Calculations on the point defect Sn$_{\mathrm{Zn}}$ in zinc-blende ZnSe with DD-RSH-CAM (remark: a charge may not be stable) yield a zero phonon line (hole capture at charge +1) of 1.61 eV, a relaxation energy (hole capture at charge +1) of 0.52 eV, a mean phonon energy (hole capture at charge +1) of 23 meV, a lower bound on the Huang Rhys factor (hole capture at charge +1) of 22.7, a classical barrier to nonradiative capture (hole capture at charge +1) of 0.57 eV and an emission peak if radiative (hole capture at charge +1) of 1.09 eV.

Calculations on the point defect C$_{\mathrm{i}}$ in GeAsSe [Pnna] with HSE06 hybrid DFT (remark: a lower state may be missing; this method missed its lab check on levels) yield a zero phonon line (electron capture at charge +1) of 1.35 eV, a relaxation energy (electron capture at charge +1) of 0.19 eV, a mean phonon energy (electron capture at charge +1) of 28 meV, a classical barrier to nonradiative capture (electron capture at charge +1) of 1.81 eV, an emission peak if radiative (electron capture at charge +1) of 1.17 eV and an emission width at 300 K (electron capture at charge +1) of 0.24 eV.

With r²SCAN with HSE06 band edges, we obtain for the point defect Al$_{\mathrm{i}}$ in sinoite (Si$_{2}$ON$_{2}$) (remark: a lower state may be missing; the guest may have taken a host atom's site) a zero phonon line (hole capture at charge 0) of 3.77 eV, a relaxation energy (hole capture at charge 0) of 1.35 eV and an emission width at 300 K (hole capture at charge 0) of 0.72 eV.

With DD-RSH-CAM, we obtain for Si on F's site in rutile MgF2 [P42/mnm] (remark: a charge may not be stable) a zero phonon line (hole capture at charge +2) of 8.91 eV, a relaxation energy (hole capture at charge +2) of 3.23 eV, a mean phonon energy (hole capture at charge +2) of 46 meV, a lower bound on the Huang Rhys factor (hole capture at charge +2) of 69.5, a classical barrier to nonradiative capture (hole capture at charge +2) of 2.50 eV and an emission peak if radiative (hole capture at charge +2) of 5.68 eV.

With r²SCAN with HSE06 band edges, we obtain for the point defect Ti$_{\mathrm{Si}}$ in alpha-Si$_{3}$N$_{4}$ (at the 6c position, 4 × N at ⟨d⟩ = 1.74 Å) (remark: may be too deep; this method missed its lab check on levels) a zero phonon line (hole capture at charge -1) of 4.18 eV, a relaxation energy (hole capture at charge -1) of 0.73 eV, a mean phonon energy (hole capture at charge -1) of 106 meV, a lower bound on the Huang Rhys factor (hole capture at charge -1) of 6.9, a classical barrier to nonradiative capture (hole capture at charge -1) of 4.11 eV and an emission width at 300 K (hole capture at charge -1) of 0.66 eV.

Calculations on Cl on As's site in zinc-blende AlAs [F-43m] with r²SCAN with HSE06 band edges yield a zero phonon line (hole capture at charge 0) of 1.40 eV, a relaxation energy (hole capture at charge 0) of 1.05 eV, a mean phonon energy (hole capture at charge 0) of 23 meV, a lower bound on the Huang Rhys factor (hole capture at charge 0) of 46.6 and a classical barrier to nonradiative capture (hole capture at charge 0) of 0.03 eV.

With DD-RSH-CAM, we obtain for the point defect Cr$_{\mathrm{i}}$ in MgAl$_{2}$O$_{4}$ spinel (remark: a lower state may be missing; this method missed its lab check on levels) a zero phonon line (hole capture at charge +2) of 4.89 eV, a relaxation energy (hole capture at charge +2) of 2.32 eV, a mean phonon energy (hole capture at charge +2) of 76 meV, a classical barrier to nonradiative capture (hole capture at charge +2) of 0.71 eV, an emission peak if radiative (hole capture at charge +2) of 2.56 eV and an emission width at 300 K (hole capture at charge +2) of 1.04 eV.

With r²SCAN+rVV10 with HSE06 band edges, we obtain for the point defect Mg$_{\mathrm{Mo}}$ in 3R-MoS$_{2}$ [R3m] (remark: a lower state may be missing) a zero phonon line (hole capture at charge -2) of 0.87 eV, a relaxation energy (hole capture at charge -2) of 0.02 eV and an emission width at 300 K (hole capture at charge -2) of 0.08 eV.